| crystal | space group | system | functional | remark | result |
|---|---|---|---|---|---|
| HCl-treated α-cristobalite SiO$_2$(101), 4.9 single silanols and 2.5 added HCl per nm² | - | one impact of a neutral 50 eV Ar atom, incident along the normal, on a line that passes 1.64 Å from O 0.3 Å below the top and 1.97 Å from H at the top, slab at 0 K, depths below the host's highest atom, negative above it | r2SCAN molecular dynamics | one trajectory, not a mean | E$_{kin}$,proj(t = 26.1 fs) 44.48 eV; E$_{kin}$,proj(t = 30.5 fs) 41.53 eV; E$_{kin}$,proj(t = 40.1 fs) 14.91 eV; E$_{kin}$,proj(t = 49.9 fs) 10.41 eV; E$_{kin}$,proj(t = 106.9 fs) 1.82 eV; E$_{kin}$,proj(t = 285.9 fs) 1.16 eV |
| initially bare ZrN(100), after adsorbing 9.5 Br per nm² | - | 0.84 nm² cell | r2SCAN+rVV10 | from a provisional projection | pre-modification mean ICOHP of the back bonds to N that survive, at surface Zr that becomes bonded to 1 added Br -3.69 eV; average Zr-N back-bond ICOHP after surface modification (unbroken bonds, surface Zr with 1 added Br) -3.34 eV |
| HfZrO4 | Pc | La on Zr's site next to Ta on Hf's site, polar orthorhombic phase, Hf and Zr in alternate (001) planes, charge -1, spin 1/2, about C1 symmetry, nucleus: O with 1 Ta at 2.07 Å, 2 Zr at 2.13 to 2.25 Å and 1 Hf at 2.29 Å, 2.07 Å from the atom with the most spin | PBEsol on HSE06 geometries | - | isotropic hyperfine interaction with the oxygen-17 nucleus 1.96 MHz; ¹⁷O anisotropic hfi parameter (A∥ − a)/2 -2.73 MHz; ¹⁷O quadrupole coupling constant -1.59 MHz; atomic spin population (Voronoi partitioning) 0.027 electrons |
| the reaction CHCC* → CH* + C2* on N-terminated ε-TaN(10-11) | - | - | r2SCAN+rVV10//rev-vdW-DF2 | not checked against measurements | energy of reaction with all species adsorbed separately -0.88 eV |
| second transition state in the aqueous cleavage of the Si-Si bond of SiH2(NH2)-SiH3 (a cluster model of silicon-rich nitride) by water | - | 3 further explicit waters, in pure water, associative path; at this point: Si-Si breaks | ωB97M-V/SMD//B3LYP-D4 | - | Si-Si WBO (bond to leaving group) 0.07; partial charge on the central Si from IAO population analysis 1.31 e; q$_{IAO}$(leaving Si) -0.28 e |
| cubic Y$_2$O$_3$ | Ia$\bar{3}$ | diffusion of interstitial Ni, path: the lowest for long-range travel, charge +2 | HSE06 | not checked against measurements | E$_{mig}$ 1.30 eV; ΔV$_m$ (> 0 if the migration barrier rises under compression) 3.8 Å3 |
| an extra W atom in organosilicate glass (SiCOH) with two methyl groups to three Si | - | charge 0, mean over cells | r2SCAN | not checked against measurements; the glass is a bond-switching model; an electronic state is unsure; a saddle is unconfirmed; a lower path may be missing; charge or spin leaves the guest in some cells | ΔE‡ for 10 Å migration from the lowest-energy site 5.46 eV |
| the aqueous cleavage of the Si-C bond of Si(OH)3-CH2SiH3 (a cluster model of SiC or SiCO) by HF with H3O⁺ | - | 3 further explicit waters, etchant at 1 mol/L, its parts already together, dissociative path | LC-ωPBE-D3(BJ)/SMD//B3LYP-D4 | this method missed its lab check | Gibbs free energy of association of the separated reactants into the reactant complex at 25 °C 20.2 kJ mol⁻¹ |
| anatase TiO2 (I41/amd) with Ta on 3.12% of the Ti sites (9.1×10²⁰ cm⁻³) | - | periodic array of neutral dopants, at the undoped r2SCAN lattice, no spin-orbit coupling | TASK on r2SCAN geometries | not checked against measurements | ε$_F$ − ε$_c$ for the undoped host with a jellium background at matched electron concentration 0.303 eV |
| beta-Ga2O3 | C2/m | Al on Ga's site next to Mg on Ga's site, in its lowest form at each charge | DD-r2SCAN | not checked against measurements | relaxation volume of the defect with charge 0 0.8 Å3 |
| aqueous cleavage of the Si-O bond of Si(OH)2-O in the ring Si(OH)2O(SiH2O)4 (a cluster model of SiO2) by HF2⁻ with NH4⁺ | - | 3 extra explicit H2O, [preassociated etchant] = 1 M, associative mechanism | ωB97M-V/SMD//B3LYP-D4 | this method missed its lab check | Δ‡G at 25 °C (greatest increase from the reactants or any preceding local minimum) 39.9 kJ mol⁻¹; lg(k/s⁻¹) per bond from Eyring theory at 25 °C and c(preassociated etchant) = 1 mol/L 5.8 |
| indium gallium oxide (amorphous, 1 In per 2 Ga) | - | O atom (neighbours Ga at 1.83 Å (which has 4 O), In at 2.12 Å (5 O), In at 2.26 Å (6 O)), defect-free, melt-quenched sample 5, broadened by 1 eV, energy scale aligned to the experimental peak of ZnO | r2SCAN with a full core hole | not checked against measurements; a learned potential made the glass | peak photoabsorption cross section in the single-peaked O K-edge spectrum 1.23 Mb |
| GeSe$_2$ glass | - | one HCl molecule | transition-state theory on r2SCAN on r2SCAN+rVV10 geometries | not checked against measurements; a learned potential made the glass; may hold only below about 10^4 Pa; uncertain by an order of magnitude or more; a real film may be far more permeable; in some cells the gas only turns or shifts at the saddle, or the barrier is only a lower bound for its path, or a lower path may be missing, or the top is approximate, as no saddle converged, or one of the path's saddles is unconfirmed, so the barrier may be too low | 5-cell median of log₁₀ permeability at 25 °C in the dilute limit, with permeability in mol·m/(m²·s·Pa) -28.6 |
| amorphous Ga-Zn oxide (Ga:Zn = 1:1) | - | O atom (bonded to 2 Ga and 2 Zn; 2.92 Å from the defect) at interstitial H (charge +1; as a hydroxyl; nearest metals Zn at 2.3 Å, Ga at 2.6 Å, Ga at 2.6 Å, Zn at 2.6 Å and Zn at 2.7 Å) | r2SCAN | such values missed their lab check; a learned potential made the glass | ¹⁷O C_Q 3.31 MHz; EFG tensor asymmetry 0.51 |
| NbAl$_3$ | I4/mmm | D022 structure, uniaxial tension along [100] at a constant hydrostatic tension of 2 GPa, all other stress components relaxed, stress and strain measured from the hydrostatic state | r2SCAN | past the first instability in r2SCAN | minimum eigenvalue of the acoustic tensor at 15% tensile strain 16.0 GPa |
| amorphous 2:3:1 indium-gallium-zinc oxide | - | In atom (bonded to 5 O; 3.20 Å from the defect) at interstitial H (charge -1; as a hydroxyl; nearest metals Ga at 2.5 Å, In at 2.6 Å, In at 2.7 Å, In at 3.0 Å and In at 3.2 Å) | HSE06 on r2SCAN geometries | such values missed their lab check, which had only other elements; a learned potential made the glass; it may ionize in a larger cell; metals trap two of the electrons, and in HSE06 such forms are almost never as stable as charge +1; the sign means little, as η is near 1 | ¹¹⁵In quadrupole coupling C_Q (eQV_zz/h) -128 MHz |
| the gas-phase oxidative addition Ru(CH3)Cp(CO) + CH4 → RuH(CH3)2Cp(CO) | - | - | PBE0-D3(BJ)//ωB97X-D3(BJ) | the same calculation in ωB97M-V missed its lab check on transition metals' reaction enthalpies; a species has a lower, rearranged form; the path may end in a higher isomer of the product | enthalpy change of the reaction at 298 K -0.7 kJ mol⁻¹ |
| uncovered (111) face of palladium | - | Cl atom (bonded to Hf) of intact adsorbed HfCl4, adsorption density 0.95 nm⁻² | r2SCAN on r2SCAN+rVV10 geometries | - | ground-state Bader charge of Cl -0.59 e |
| indium zinc oxide (amorphous, 2 In per 1 Zn) | - | O atom (bonded to 2 In and 2 Zn at 1.95 to 2.20 Å), pristine, quenched model 5 | HSE06 on r2SCAN geometries | such values missed their lab check; a learned potential made the glass | ¹⁷O C_Q -2.08 MHz |
| substitutional As at the Si dangling-bond position (2 Si + 1 O back bonds) near HfO$_2$/Si(001) | - | interface 1 (HfO$_2$ on the upper Si(001) face), 0.5 Å into the Si | HSE06 | one site in one model; shallow levels aren't counted | charge state of lowest formation energy with E$_F$ at the silicon valence band edge 0.00 e; stable charge state with the Fermi level at the conduction band minimum of Si -2 e |
| luzonite Ga$_{0.75}$Al$_{0.25}$As | - | $\mathrm{Ru_{Al}}$ center, alloy with ordered site occupancies | DD-RSH-CAM | - | max. stable charge state q 1 e; lower end of the stable charge-state range -2 e |
| clean GaN(10$\bar{1}$0) surface with one substitutional magnesium atom at the nearest like top-layer site not directly bonded to the reacting site | - | reaction NH3(g) → NH2* + H* (dissociative adsorption; NH2 goes to the Ga atom and H to the N atom) at two bonded surface atoms (bare Ga and bare N), 1.32 nm² slab cell | transition-state theory on HSE06-D3(BJ)//r2SCAN+rVV10 | r2SCAN+rVV10 missed its lab check on barriers; the adsorbed state is at another site | log10 of the surface reaction rate constant in s⁻¹, starting from the adsorbed state, at 700 °C 9.1; log10 of the surface reaction rate constant in s⁻¹, starting from the adsorbed state, at 900 °C 9.9; log10 of the surface reaction rate constant in s⁻¹, starting from the adsorbed state, at 1100 °C 10.4 |
| SiH$_2$I$_2$(a) → SiHI$_2$(a) + H(a) on Si-terminated t-MoSi$_2$(112) predosed to a coverage of 8.1 Cl atoms/nm² | - | simulation cell of 1.24 nm² in the surface plane | rev-vdW-DF2 | this method missed its lab check on clean surfaces' barriers; the layer has a lower arrangement that the search missed; the surface itself rearranges; the layer rearranges into a higher form than its reference, and a lower one may exist; may include a further rebuilding of the surface | TS energy vs. gas-phase reactant 1.68 eV |
| c-Si | - | $\mathrm{Bi_{Si}}$-$\mathrm{S_{Si}}$ associate, spin magnetic moments of 0 and 1 μB in charge states +1 and 0, respectively | r2SCAN + one-dimensional multiphonon theory with HSE06 coupling | it has rearranged away from the named sites; depends on the cell's size; from an extrapolated curve; other routes probably dominate; such values missed their lab check badly, and real capture can be far faster | direct nonradiative multiphonon electron capture cross section at room temperature, initial charge state +1 2.7e-14 cm² |
| the reaction Si2H6* → SiH3SiH2* + H* on Si-terminated tetragonal WSi2(112) precovered with 12.9 O per nm² | - | 1.24 nm² cell | RPBE//rev-vdW-DF2 | the surface itself rearranges; may include a further rebuilding of the surface; the reactant is unbound in this method, so this means little | E$_a$ from the adsorbed reactant 1.30 eV |
| reaction Ru(acac)2(CO)$_2$* → Ru(CH$_3$C(O)CHC(CH$_2$)O)(acac)(CO)$_2$* + H* on Ru(0001) predosed with 7.5 O per nm² | - | 1.59 nm² cell, acac: acetylacetonate | optB88-vdW//rev-vdW-DF2 | the same calculation in rev-vdW-DF2 missed its lab check on clean surfaces' barriers; any barrier to entering the layer is left out | TS energy vs. gas-phase reactant -1.77 eV |
| ZB Al$_{0.67}$Sc$_{0.33}$N containing 2.08% zinc and 2.08% hafnium (cation basis) | - | unstressed, disorder represented by a single Al$_{30}$Sc$_{16}$HfZnN$_{48}$ quasirandom cell | PBEsol | not checked against measurements | energy above the wurtzite phase 108.4 meV per formula unit |
| TiSi2 | Fddd | free-standing 0.87 nm thick (111) film, with a the shortest axis and c the longest, 14 atomic layers, both faces Si-terminated and cut 0.28 Å above the next Si layer, with 4.4 Cl atoms/nm² adsorbed in an ordered layer on the top face, 300 K, current along [10-1] | r2SCAN | not checked against measurements | Sharvin conductance per unit width 4.21 G₀/nm; Sharvin conductance per unit area 0.376 ×10¹⁵ S/m²; ratio of ballistic conductance per cross-sectional area to that of the bulk 0.645; σ/σ$_{bulk}$ (same constant τ) 0.350 |
| GaN(0001) surface with 3/4 ML NH$_2$ and 1/4 ML NH$_3$ atop the surface Ga atoms | - | etch step *Ga + *NH2 + HBr(g) → *Ga-Br + NH3(g) (HBr turning NH2 into NH3), lateral cell area of 1.05 nm² | rev-vdW-DF2//r2SCAN+rVV10 | not checked against measurements; a higher saddle may lie on the way; the polar slab has an unscreened field; the saddle covers only a later part of the step; the saddle may be that of another motion | barrier height measured from the initial state of the reaction path 1.07 eV; energy of the TS referenced to the separated reactants 0.13 eV |
| uncovered (111) face of rhodium | - | band of the antisymmetric N-C stretch of CH3 bonded to N (mixed with the rock of CH3 bonded to N; the lower in wavenumber of 2 such; one mode per cell) at the reacting site before the step NMe2* + H* → HNMe2 (earlier: HNMe2 dissociates at a bond to H), lateral cell size 1.0 nm² | r2SCAN+rVV10 | such values missed their lab check in r2SCAN+rVV10 | band position (harmonic approximation) 1019 cm^-1; harmonic freq. (deuterated, H → D) 798 cm^-1 |
| Ru2Al3 | I4/mmm | Os migration by the vacancy mechanism, on Ru's site, paired with a vacancy of Ru | optB86b-vdW on r2SCAN geometries | the same calculation in r2SCAN missed its lab check; an upper bound | activation energy for diffusion with a frozen-in vacancy concentration 2.94 eV |
| amorphous 10:1:1 indium-gallium-zinc oxide | - | Zn atom (bonded to 4 O; 3.25 Å from the defect) at an O vacancy with one H 3.3 Å away (charge -1; as H on metal; the missing O was bonded to 2 Ga and 1 Zn; the metals nearest to the vacant site are Ga at 1.6 Å, In at 2.0 Å, Ga at 2.2 Å, Zn at 3.3 Å and In at 3.7 Å) | LAK on r2SCAN geometries | such values missed their lab check; a learned potential made the glass; it may ionize in a larger cell; metals trap two of the electrons, and in HSE06 such forms are almost never as stable as charge +1; includes a lasting rearrangement of the glass | ⁶⁷Zn quadrupole coupling constant (C_Q) -15.8 MHz |